At the PBE0-D3(BJ) level, gaseous WCl5(PH3) shows a shortest W-Cl distance, centre to ligand of 2.267 Å, a longest center-to-ligand W-Cl distance of 2.321 Å, a R(W-P), central atom-ligand of 2.565 Å, an IAO charge on the central W of 1.17 e and a q(W) of the central atom from Bader analysis of 2.28 e.
At the PBE0-D3(BJ) level, gaseous WCl5(NHMe2) shows a shortest W-Cl distance, centre to ligand of 2.253 Å, a longest center-to-ligand W-Cl distance of 2.329 Å, a R(W-N), central atom-ligand of 2.310 Å, an IAO charge on the central W of 1.28 e and a q(W) of the central atom from Bader analysis of 2.38 e.
According to PBE0-D3(BJ), gaseous WCl5(OH) has a shortest W-Cl distance, centre to ligand of 2.271 Å, a longest center-to-ligand W-Cl distance of 2.328 Å, a R(W-O), central atom-ligand of 1.848 Å, an IAO charge on the central W of 1.50 e and a q(W) of the central atom from Bader analysis of 2.75 e.
According to ωB97X-D3(BJ), gaseous WCl6⁺ (doublet, cation of: tungsten hexachloride) has a minimum center–ligand bond length r(W–Cl) of 2.190 Å, a longest center-to-ligand W–Cl distance of 2.423 Å, a smallest Cl–W–Cl valence angle of 63 deg and a widest angle at tungsten between two W–Cl bonds of 171 deg.
At the ωB97X-D3(BJ) level, gaseous WCl5(NEtMe) (name: pentachloro(ethylmethylamido)tungsten) shows a minimum center–ligand bond length r(W–Cl) of 2.295 Å, a longest center-to-ligand W–Cl distance of 2.321 Å, a r(W-N) of 1.917 Å, a smallest Cl–W–Cl valence angle of 88 deg, a widest angle at tungsten between two W–Cl bonds of 179 deg and a smallest angle between W–Cl and W–N bonds at the same W atom of 88 deg.